Relaxed structures from a DFT study of an As vacancy near the interface of Al2O3 on In0.5Ga0.5As(110)

They can include metastable forms and reference structures, such as a clean host or a free molecule. Learned potentials proposed many of the starting structures, and made any amorphous part.

A periodic cell (Al60As53Ga30H4In24O90, net moment 1 μB), relaxed in r2SCAN:
261
Lattice="11.849 0 0 0 12.4576 0 0.4713 -0.3127 30.4117" pbc="T T T"
As 1.63 8.259 0.199
As 7.364 8.264 0.214
As 1.643 0.009 0.324
As 1.573 4.161 0.328
As 7.804 4.157 0.447
Ga 3.066 6.196 0.534
Ga 9.07 1.929 0.679
Ga 8.905 6.455 0.692
Ga 8.933 10.045 0.743
Ga 2.738 10.321 0.84
As 7.721 12.308 0.825
Ga 2.731 2.131 0.942
H 8.532 12.308 2.105
In 6.111 4.194 2.527
In 0.278 8.239 2.453
In 6.067 8.216 2.511
In 0.17 12.381 2.506
In 0.231 4.144 2.603
As 4.417 6.182 2.618
As 10.443 6.218 2.602
As 4.423 10.28 2.624
In 5.839 -0.017 2.735
As 10.482 2.046 2.671
As 4.434 2.156 2.694
As 10.449 10.265 2.651
As 1.73 -0.044 4.638
As 7.669 4.13 4.644
As 1.741 8.23 4.636
As 7.667 8.246 4.617
As 7.622 -0.016 4.692
Ga 9.035 2.064 4.706
Ga 3.121 6.149 4.71
Ga 9.082 6.183 4.69
Ga 3.065 10.317 4.694
Ga 8.994 10.336 4.668
Ga 3.017 2.093 4.754
As 1.643 4.146 4.905
In 11.933 0.006 6.671
In 6.065 8.263 6.696
In 11.942 8.278 6.676
As 4.461 10.342 6.72
As 10.362 10.367 6.713
In 6.058 -0.045 6.784
As 4.463 2.074 6.775
As 10.43 2.132 6.764
In 6.092 4.162 6.755
As 10.436 6.147 6.775
As 4.459 6.196 6.757
In 0.308 4.154 7.313
Ga 2.955 6.175 8.738
As 7.647 -0.03 8.843
Ga 3.286 1.673 8.848
Ga 9.04 2.014 8.805
As 7.698 4.118 8.811
Ga 9.035 6.233 8.804
As 1.681 8.304 8.756
As 7.651 8.28 8.777
Ga 3.087 10.313 8.763
Ga 9.005 10.353 8.778
As 1.661 12.363 8.786
In 0.246 4.099 10.352
As 10.431 6.145 10.844
As 4.418 6.176 10.761
In 6.038 8.236 10.835
As 4.472 10.336 10.791
As 10.349 10.352 10.838
In 6.05 -0.044 10.917
In 11.935 -0.014 10.9
As 4.457 2.06 10.922
As 10.397 2.097 10.867
In 6.067 4.153 10.851
In 11.955 8.277 10.851
As 1.699 4.102 12.692
Ga 3.093 6.156 12.817
Ga 8.903 10.357 12.838
As 1.751 -0.081 12.924
Ga 8.997 2.066 12.933
Ga 9.033 6.16 12.918
As 7.628 8.219 12.92
As 1.754 8.26 12.887
Ga 3.148 10.324 12.853
As 7.603 0.014 13.006
Ga 3.055 2.037 12.991
As 7.6 4.126 12.987
As 10.255 10.297 14.846
As 4.584 10.396 14.849
In 11.838 -0.104 14.861
As 10.454 2.067 14.942
In 12.052 4.113 14.887
As 4.354 6.166 14.937
In 11.95 8.34 14.925
As 10.439 6.182 14.969
In 6.003 8.207 15.002
As 4.426 2.019 15.118
In 5.988 4.1 15.095
In 6.221 0.016 15.287
Ga 2.607 6.468 16.663
Ga 3.036 10.335 16.719
As 1.607 -0.078 16.906
Ga 8.908 10.282 16.909
Ga 2.783 2.051 16.993
As 7.904 3.859 16.956
Ga 9.017 6.041 16.981
As 7.561 8.073 17.145
As 1.394 8.51 17.131
As 1.473 4.273 17.23
Ga 9.57 1.819 17.259
As 7.806 0.01 17.421
H 4.002 10.478 17.965
H 7.158 3.998 18.268
O 3.572 6.629 18.311
O 10.315 9.987 18.272
O 10.805 2.811 18.429
O 9.962 5.542 18.835
O 3.388 1.449 18.882
O 10.449 0.476 19.04
O 4.974 4.057 19.128
Al 11.324 4.43 19.057
Al 10.969 11.339 19.193
Al 2.092 0.139 19.271
Al 3.782 5.275 19.387
Al 3.845 7.838 19.562
Al 7.025 8.436 19.597
O 5.146 9.019 19.561
Al 9.726 9.096 19.707
O 8.033 9.867 19.669
O 0.779 11.174 19.717
Al 11.15 1.815 19.948
O 8.748 7.654 19.858
Al 4.012 2.674 19.979
O 6.254 11.557 20.058
O 2.759 4.074 20.209
Al 8.988 6.02 20.235
O 3.186 11.275 20.239
O 1.094 1.357 20.26
O 2.283 8.359 20.341
Al 4.841 10.605 20.315
O 5.925 2.288 20.407
Al 6.234 4.005 20.387
O 0.701 5.695 20.395
O 7.336 5.379 20.523
O 4.505 6.491 20.511
Al 1.871 10.103 20.527
O 10.923 3.602 20.716
O 11.272 8.533 20.653
Al 6.302 0.664 20.756
O 10.054 10.733 20.754
Al 8.09 11.188 20.755
Al 0.772 7.386 20.886
O 8.032 0.514 21.108
O 6.681 7.94 21.374
Al 1.649 4.607 21.479
Al 5.923 6.314 21.595
O 10.657 1.191 21.686
O 3.537 2.142 21.669
Al 1.845 1.777 21.787
O 5.434 4.492 21.909
O 9.811 5.926 21.859
Al 11.163 9.943 21.964
O 5.228 0.403 22.076
O 1.173 9.959 22.146
O 4.962 10.176 22.092
Al 8.998 1.398 22.23
Al 10.196 4.192 22.227
O 7.746 10.472 22.385
O 1.123 3.194 22.512
Al 6.44 9.244 22.535
O 8.73 3.134 22.602
O 2.609 5.43 22.708
O 0.552 7.069 22.701
O 1.404 0.495 22.958
Al 4.809 1.964 22.994
Al 10.61 7.143 22.995
Al 11.455 0.413 23.054
O 5.183 6.588 23.165
O 10.405 8.872 23.171
Al 4.743 11.594 23.233
Al 4.31 5.021 23.332
O 11.02 11.233 23.29
O 8.924 0.428 23.714
O 11.115 4.385 23.71
Al 1.951 9.658 23.709
O 2.876 8.173 23.817
O 6.437 1.957 23.891
Al 1.947 6.612 23.907
Al 7.943 11.371 23.941
O 4.262 3.41 24.043
Al 7.583 3.292 24.11
O 3.198 10.882 24.133
O 4.072 0.729 24.159
O 6.123 8.731 24.172
O 6.245 11.677 24.186
Al 0.448 2.992 24.289
O 11.169 1.55 24.367
Al 4.513 7.646 24.396
Al 2.329 0.569 24.488
O 10.106 6.709 24.621
Al 10.702 10.029 24.592
O 6.918 4.751 24.651
O 3.583 6.021 24.905
O 0.682 9.67 24.906
O 2.045 2.242 24.964
O 8.849 10.261 24.953
Al 9.494 1.268 25.235
Al 5.991 0.652 25.281
O 8.812 2.912 25.348
Al 11.213 5.336 25.258
O 0.891 6.391 25.387
Al 3.687 2.787 25.581
O 12.062 3.836 25.848
Al 6.541 8.514 25.892
O 2.038 -0.2 26.039
O 7.711 0.463 25.968
Al 3.315 11.03 25.971
O 7.514 7.017 26.07
O 4.806 8.178 26.117
Al 9.265 7.037 26.164
O 5.01 1.805 26.341
Al 6.842 5.314 26.282
O 4.924 11.476 26.304
O 10.762 10.323 26.365
Al 3.769 5.611 26.64
O 2.981 3.986 26.739
O 10.199 5.658 26.77
O 2.509 9.713 26.821
Al 0.642 9.947 26.766
Al 8.973 10.103 26.786
O 10.085 1.417 26.884
O 7.124 9.824 26.919
O 5.362 5.439 27.071
Al 1.169 6.813 27.138
Al 8.977 3.051 27.154
Al 1.304 3.665 27.225
O 9.442 8.376 27.293
O 2.886 6.964 27.428
O 7.727 4.315 27.481
Al 3.725 8.567 27.513
O 12.139 8.275 27.582
Al 7.912 0.343 27.736
Al 5.747 10.739 27.692
Al 1.748 0.323 27.824
O 0.939 1.987 27.831
O 0.743 5.258 27.95
O 0.489 11.46 27.964
O 9.069 11.468 27.984
Al 4.952 1.222 28.094
O 3.386 0.555 28.236
O 6.271 -0.117 28.304
Al 11.077 1.858 28.256
O 8.032 1.996 28.276
O 10.393 3.508 28.317
Al 10.855 5.208 28.362
O 4.729 9.583 28.476
Al 10.658 8.254 28.632
Al 10.716 11.484 28.799
Al 6.947 3.33 28.858
O 5.421 2.587 29.028
O 10.514 6.605 29.363
O 10.695 0.71 29.515
O 10.576 9.815 29.5
H 4.585 5.842 29.778

A periodic cell (Al60As53Ga30H4In24O90, charge +1), relaxed in r2SCAN:
261
Lattice="11.849 0 0 0 12.4576 0 0.4713 -0.3127 30.4117" pbc="T T T"
As 1.642 8.222 0.197
As 7.362 8.24 0.208
As 1.588 4.133 0.321
As 1.647 12.43 0.321
As 7.81 4.133 0.442
Ga 3.078 6.165 0.536
Ga 9.079 1.904 0.661
Ga 8.906 6.434 0.68
Ga 8.93 10.025 0.735
Ga 2.746 10.289 0.828
As 7.73 12.287 0.824
Ga 2.737 2.096 0.925
H 8.545 12.292 2.101
In 0.275 8.209 2.433
In 6.12 4.157 2.514
In 6.069 8.188 2.499
In 0.177 12.349 2.498
In 0.236 4.114 2.581
As 4.429 6.148 2.627
As 10.446 6.187 2.595
As 10.452 10.236 2.646
As 4.434 10.252 2.616
As 10.49 2.016 2.663
As 4.444 2.124 2.682
In 5.851 12.411 2.724
As 7.675 4.096 4.638
As 1.752 8.217 4.616
As 7.683 8.215 4.599
As 1.744 12.389 4.63
As 7.637 -0.048 4.684
Ga 9.046 2.032 4.69
Ga 3.031 2.067 4.735
Ga 3.088 6.128 4.684
Ga 9.089 6.147 4.679
Ga 3.085 10.301 4.68
Ga 9.012 10.307 4.664
As 1.644 4.112 4.894
In 11.946 8.221 6.63
In 0.109 -0.045 6.66
As 4.505 6.153 6.71
In 6.107 8.26 6.68
As 4.478 10.317 6.713
As 10.382 10.321 6.715
As 4.473 2.039 6.765
As 10.43 2.063 6.762
In 6.135 4.089 6.768
As 10.438 6.102 6.768
In 6.084 12.385 6.779
In 0.276 4.08 7.269
As 7.661 -0.066 8.847
Ga 3.329 1.617 8.847
Ga 9.064 1.966 8.815
As 7.739 4.085 8.811
Ga 9.059 6.212 8.808
Ga 3.36 6.618 8.773
As 1.656 8.318 8.76
As 7.668 8.25 8.778
Ga 3.119 10.319 8.762
Ga 9.027 10.323 8.779
As 1.672 12.334 8.787
In 0.269 4.065 10.349
In 6.12 4.082 10.845
As 4.484 6.144 10.841
As 10.444 6.103 10.849
As 4.487 10.315 10.797
As 10.371 10.321 10.837
In 6.071 -0.064 10.924
In 11.958 -0.046 10.915
As 4.464 2.035 10.928
As 10.424 2.068 10.869
In 6.092 8.247 10.863
In 11.958 8.233 10.903
As 1.702 4.08 12.698
Ga 8.925 10.344 12.842
As 1.768 -0.097 12.933
Ga 9.023 2.048 12.95
Ga 3.066 6.142 12.864
Ga 9.049 6.131 12.928
As 7.657 8.201 12.943
As 1.767 8.253 12.911
Ga 3.167 10.316 12.865
As 7.624 -0.002 13.009
Ga 3.069 2.022 13.012
As 7.615 4.102 12.998
In 11.852 -0.122 14.873
In 12.058 4.091 14.905
As 4.373 6.147 14.947
In 11.943 8.318 14.943
As 10.263 10.283 14.853
As 4.602 10.381 14.85
As 10.464 2.043 14.965
As 10.443 6.158 14.979
In 6.014 8.192 15.019
As 4.44 2.007 15.125
In 6.01 4.08 15.119
In 6.232 0.005 15.29
Ga 2.617 6.454 16.67
Ga 3.046 10.325 16.718
As 1.625 -0.088 16.904
Ga 8.903 10.264 16.914
Ga 2.792 2.046 17.002
As 7.923 3.826 16.971
Ga 9.018 6.015 16.999
As 1.406 8.5 17.131
As 1.484 4.265 17.231
As 7.567 8.055 17.153
Ga 9.613 1.762 17.31
As 7.805 -0.013 17.42
H 4.016 10.46 17.958
H 7.141 3.989 18.258
O 3.576 6.623 18.317
O 10.314 9.985 18.271
O 10.832 2.819 18.441
O 9.964 5.539 18.84
O 3.388 1.445 18.88
O 10.459 0.487 19.01
O 4.975 4.052 19.131
Al 11.336 4.44 19.084
Al 10.963 11.34 19.194
Al 2.093 0.131 19.275
Al 3.787 5.272 19.397
Al 3.844 7.833 19.57
Al 7.022 8.431 19.605
O 5.146 9.013 19.564
Al 9.724 9.092 19.708
O 8.032 9.862 19.669
O 0.774 11.174 19.714
O 8.745 7.649 19.857
Al 11.16 1.818 19.957
Al 4.013 2.669 19.981
O 6.252 11.552 20.059
O 2.756 4.071 20.209
Al 8.984 6.017 20.24
O 3.182 11.264 20.233
O 1.097 1.351 20.263
O 2.276 8.351 20.337
Al 4.84 10.599 20.321
O 5.924 2.28 20.405
Al 6.233 3.997 20.393
O 0.689 5.682 20.387
O 7.335 5.372 20.525
O 4.505 6.488 20.519
Al 1.863 10.096 20.524
O 11.268 8.531 20.649
O 10.921 3.596 20.729
O 10.054 10.737 20.75
Al 6.299 0.658 20.759
Al 8.082 11.181 20.761
Al 0.765 7.378 20.884
O 8.032 0.508 21.103
O 6.681 7.934 21.379
Al 1.646 4.599 21.482
Al 5.923 6.307 21.601
O 10.654 1.175 21.678
O 3.537 2.136 21.667
Al 1.848 1.769 21.792
O 5.432 4.485 21.913
O 9.806 5.922 21.861
Al 11.158 9.939 21.965
O 5.226 0.396 22.078
O 1.167 9.954 22.143
O 4.959 10.17 22.096
Al 8.996 1.39 22.23
Al 10.187 4.188 22.235
O 7.742 10.466 22.39
O 1.123 3.186 22.514
Al 6.437 9.238 22.541
O 8.725 3.125 22.604
O 2.607 5.426 22.706
O 0.547 7.059 22.695
O 1.402 0.486 22.957
Al 4.806 1.957 22.996
Al 10.606 7.137 22.998
Al 11.453 0.405 23.052
O 5.181 6.581 23.169
O 10.401 8.866 23.169
Al 4.74 11.588 23.237
Al 4.307 5.015 23.336
O 11.015 11.227 23.293
O 8.919 0.421 23.713
O 11.113 4.38 23.712
Al 1.944 9.65 23.707
O 2.87 8.167 23.817
O 6.433 1.949 23.894
Al 1.943 6.605 23.907
Al 7.938 11.365 23.947
O 4.257 3.402 24.044
Al 7.579 3.285 24.113
O 3.189 10.878 24.132
O 4.069 0.723 24.16
O 6.118 8.725 24.176
O 6.238 11.669 24.192
Al 0.445 2.984 24.289
O 11.164 1.545 24.361
Al 4.508 7.64 24.398
Al 2.326 0.556 24.487
O 10.102 6.703 24.623
Al 10.697 10.021 24.595
O 6.911 4.741 24.655
O 3.578 6.013 24.906
O 0.676 9.663 24.907
O 2.04 2.23 24.966
O 8.844 10.253 24.957
Al 9.494 1.262 25.232
Al 5.99 0.65 25.279
Al 11.209 5.328 25.258
O 8.808 2.903 25.35
O 0.888 6.383 25.387
Al 3.682 2.776 25.58
O 12.056 3.827 25.849
Al 6.536 8.504 25.896
O 2.035 -0.211 26.039
O 7.706 0.452 25.968
Al 3.308 11.014 25.969
O 7.509 7.006 26.074
O 4.801 8.169 26.121
Al 9.259 7.027 26.164
O 5.004 1.793 26.345
Al 6.836 5.304 26.287
O 4.913 11.458 26.313
O 10.757 10.31 26.371
Al 3.766 5.601 26.639
O 2.978 3.976 26.738
O 10.194 5.648 26.771
O 2.502 9.7 26.824
Al 0.638 9.935 26.767
Al 8.967 10.092 26.789
O 10.083 1.405 26.882
O 7.118 9.813 26.926
O 5.358 5.429 27.079
Al 1.167 6.802 27.138
Al 8.971 3.039 27.154
Al 1.301 3.655 27.22
O 9.436 8.364 27.298
O 2.884 6.951 27.433
O 7.72 4.301 27.484
Al 3.721 8.555 27.515
O 12.137 8.262 27.587
Al 7.902 0.329 27.735
Al 5.737 10.725 27.698
Al 1.744 0.316 27.81
O 0.935 1.978 27.831
O 0.741 5.245 27.952
O 0.485 11.454 27.966
O 9.063 11.458 27.988
Al 4.944 1.207 28.096
O 6.264 -0.131 28.308
O 3.374 0.551 28.252
Al 11.074 1.849 28.251
O 8.028 1.981 28.277
O 10.386 3.496 28.32
Al 10.852 5.195 28.358
O 4.719 9.569 28.488
Al 10.654 8.241 28.629
Al 10.711 11.473 28.793
Al 6.939 3.314 28.854
O 5.416 2.569 29.038
O 10.51 6.59 29.367
O 10.69 0.703 29.517
O 10.572 9.802 29.502
H 4.613 5.815 29.797

A periodic cell (Al60As53Ga30H4In24O90, charge -3), relaxed in r2SCAN:
261
Lattice="11.849 0 0 0 12.4576 0 0.4713 -0.3127 30.4117" pbc="T T T"
As 1.654 8.269 0.186
As 7.415 8.27 0.211
As 1.655 0.018 0.319
As 1.563 4.154 0.319
As 7.833 4.185 0.473
Ga 3.077 6.183 0.51
Ga 9.087 1.972 0.765
Ga 8.942 6.467 0.761
Ga 8.967 10.062 0.761
As 7.749 12.326 0.812
Ga 2.747 2.139 0.932
Ga 2.756 10.329 0.858
H 8.542 12.313 2.103
In 0.303 8.219 2.468
In 6.067 8.214 2.504
In 0.186 12.39 2.534
As 4.456 2.136 2.649
In 6.121 4.186 2.567
As 4.423 6.175 2.584
As 10.47 6.2 2.648
As 10.485 10.257 2.648
As 10.504 2.054 2.727
In 0.296 4.136 2.676
As 4.413 10.276 2.657
In 5.863 12.425 2.759
As 7.683 8.222 4.589
As 1.714 -0.042 4.672
Ga 3.052 2.109 4.744
As 7.696 4.104 4.652
Ga 3.112 6.087 4.69
As 1.727 8.19 4.662
Ga 3.017 10.302 4.742
Ga 9.002 10.306 4.663
As 7.666 12.407 4.685
Ga 9.09 2.04 4.832
Ga 9.121 6.162 4.801
As 1.633 4.116 4.993
In 11.846 0.011 6.711
As 4.504 1.951 6.721
In 6.046 4.073 6.72
As 4.51 6.189 6.695
In 11.836 8.139 6.676
In 6.065 8.253 6.655
As 10.34 10.309 6.713
As 10.542 2.272 6.825
As 10.549 5.872 6.8
As 4.425 10.296 6.76
In 6.059 12.343 6.754
In 1.255 4.064 8.005
Ga 2.846 2.017 8.596
Ga 2.858 6.111 8.555
Ga 9.017 1.964 8.745
Ga 9.013 6.146 8.716
As 1.639 8.256 8.718
As 7.604 -0.09 8.848
As 7.629 4.049 8.811
As 7.608 8.204 8.767
Ga 2.979 10.283 8.793
Ga 8.943 10.289 8.766
As 1.641 12.316 8.759
In 11.826 4.033 10.524
As 4.293 6.08 10.665
In 11.88 -0.088 10.825
As 4.261 1.981 10.753
In 5.913 4.018 10.794
In 5.926 8.131 10.783
In 11.873 8.175 10.78
As 4.396 10.257 10.833
As 10.28 10.275 10.844
In 5.904 -0.056 10.855
As 10.242 1.961 10.921
As 10.242 6.115 10.89
As 1.601 4.024 12.749
Ga 3.004 6.068 12.748
As 1.668 8.174 12.843
Ga 8.782 10.292 12.809
Ga 8.843 1.922 12.935
Ga 3.003 1.975 12.887
Ga 8.824 6.087 12.885
As 7.469 8.164 12.931
Ga 3.068 10.239 12.901
As 1.691 12.305 12.9
As 7.414 -0.105 13.018
As 7.455 4.01 12.959
In 11.757 8.166 14.767
As 10.184 10.227 14.806
In 11.808 12.263 14.837
As 10.394 1.966 14.91
In 11.983 4.027 14.907
As 10.27 6.026 14.905
As 4.246 6.087 14.911
In 5.906 8.127 15.036
As 4.4 10.26 15.045
As 4.336 1.915 15.089
In 5.869 4.017 15.066
In 6.106 -0.099 15.336
Ga 2.491 6.332 16.63
Ga 2.675 9.924 16.756
As 7.814 3.837 16.94
Ga 8.922 10.254 16.906
Ga 2.743 1.925 16.973
Ga 8.952 6.014 16.967
As 1.554 12.204 16.986
As 0.996 8.175 17.072
Ga 9.442 1.832 17.157
As 7.536 8.052 17.162
As 1.406 4.136 17.268
As 7.782 -0.037 17.428
O 3.517 6.653 18.225
H 3.438 9.454 18.202
H 7.173 3.852 18.317
O 10.36 9.978 18.274
O 10.664 2.738 18.414
O 9.93 5.511 18.813
O 3.401 1.456 18.89
Al 11.238 4.337 18.959
O 10.44 0.418 19.121
O 4.973 4.112 19.095
Al 11.05 11.324 19.174
Al 2.123 0.146 19.298
Al 3.859 8.005 19.334
Al 3.8 5.366 19.364
Al 7.077 8.475 19.603
O 5.268 9.099 19.574
Al 9.779 9.119 19.729
O 8.091 9.898 19.679
O 0.831 11.173 19.794
Al 11.135 1.788 19.937
O 8.806 7.68 19.865
Al 4.019 2.728 19.951
O 6.318 11.604 20.086
O 2.804 4.135 20.207
Al 9.017 6.041 20.23
O 3.272 11.286 20.218
O 1.106 1.373 20.255
Al 6.243 4.066 20.338
O 2.326 8.388 20.323
O 5.944 2.343 20.403
O 4.56 6.634 20.378
Al 4.929 10.636 20.378
O 7.356 5.424 20.503
O 0.764 5.76 20.454
Al 1.961 10.114 20.553
O 10.949 3.61 20.674
O 11.322 8.556 20.685
Al 8.164 11.237 20.745
Al 6.351 0.721 20.756
O 10.106 10.737 20.77
Al 0.845 7.433 20.901
O 8.078 0.568 21.123
O 6.75 7.981 21.389
Al 1.692 4.657 21.474
Al 5.907 6.395 21.53
O 10.698 1.236 21.71
O 3.562 2.174 21.651
Al 1.868 1.815 21.773
O 5.416 4.577 21.847
O 9.862 5.952 21.852
Al 11.23 9.969 21.966
O 5.27 0.443 22.073
O 5.023 10.213 22.14
Al 9.042 1.446 22.246
Al 10.268 4.223 22.204
O 1.249 9.982 22.169
O 7.802 10.518 22.386
O 1.155 3.233 22.499
O 8.788 3.182 22.606
Al 6.512 9.275 22.55
O 2.646 5.463 22.725
O 0.609 7.132 22.734
O 1.448 0.532 22.955
Al 4.845 2.004 22.975
Al 10.665 7.178 22.989
Al 11.501 0.447 23.063
O 5.194 6.652 23.12
O 10.454 8.907 23.181
Al 4.349 5.071 23.312
O 11.08 11.265 23.293
Al 4.798 11.645 23.257
O 8.981 0.468 23.723
O 11.166 4.417 23.707
Al 2.01 9.694 23.735
O 2.933 8.213 23.846
O 6.492 2.007 23.871
Al 1.994 6.656 23.916
Al 8.004 11.411 23.937
O 4.317 3.454 24.022
Al 7.644 3.341 24.107
O 4.119 0.776 24.151
O 6.196 8.753 24.185
O 3.243 10.938 24.15
O 6.31 11.736 24.189
Al 0.502 3.027 24.288
O 11.224 1.584 24.377
Al 4.571 7.678 24.402
Al 2.375 0.595 24.489
O 6.962 4.793 24.645
O 10.16 6.737 24.619
Al 10.755 10.06 24.593
O 2.102 2.279 24.94
O 3.653 6.053 24.904
O 0.734 9.705 24.916
O 8.899 10.302 24.953
Al 9.548 1.311 25.246
Al 6.066 0.714 25.275
O 8.865 2.957 25.349
Al 11.272 5.367 25.26
O 0.949 6.422 25.396
Al 3.737 2.825 25.562
O 12.126 3.868 25.848
Al 6.599 8.54 25.909
O 7.773 0.519 25.972
Al 3.362 11.086 26
O 2.083 -0.153 26.051
O 7.574 7.045 26.076
O 4.864 8.209 26.123
Al 9.327 7.065 26.168
O 5.068 1.85 26.321
Al 6.899 5.345 26.284
O 4.985 11.505 26.293
O 10.811 10.355 26.357
Al 3.821 5.641 26.641
O 3.031 4.016 26.728
O 10.257 5.683 26.77
O 2.563 9.751 26.826
Al 0.688 9.981 26.775
Al 9.033 10.136 26.789
O 10.141 1.464 26.889
O 7.184 9.859 26.92
O 5.416 5.474 27.063
Al 9.04 3.093 27.162
Al 1.356 3.693 27.245
Al 1.219 6.849 27.15
O 9.498 8.408 27.287
O 2.94 6.999 27.416
O 7.787 4.355 27.479
Al 3.776 8.602 27.522
O 12.185 8.31 27.574
Al 7.979 0.386 27.745
Al 5.807 10.781 27.686
O 0.991 2.009 27.831
Al 1.799 0.342 27.881
O 0.797 5.292 27.948
O 0.536 11.473 27.96
O 9.127 11.505 27.974
Al 5.013 1.267 28.082
O 3.458 0.577 28.207
O 6.331 -0.073 28.287
Al 11.13 1.887 28.278
O 8.091 2.039 28.275
O 10.454 3.543 28.316
Al 10.911 5.244 28.377
O 4.793 9.621 28.461
Al 10.709 8.283 28.644
Al 10.77 11.512 28.821
Al 7.013 3.373 28.876
O 5.479 2.642 28.99
O 10.572 6.643 29.356
O 10.756 0.724 29.51
O 10.622 9.843 29.492
H 4.555 5.827 29.713
